crystal & system & functional & remark & binding energy (positive if bound) relative to interstitial H 8.4 Å into the Si (Fermi level at the VBM of Si) [eV] & binding energy (positive if bound) relative to interstitial H 8.4 Å into the Si (Fermi level at mid-gap of Si) [eV] & binding energy (positive if bound) relative to interstitial H 8.4 Å into the Si (Fermi level at the CBM of Si) [eV] \\
\hline
H-decorated •Si≡Si_3 center in the near-interface region of a Si$_{2}$N$_{2}$O/Si(001) stack & 1.0 angstroms inside the silicon from interface 2 & HSE06 & one site in one model; a lower structure may be missing; this method missed its lab check & 1.83 & 2.39 & 2.18 \\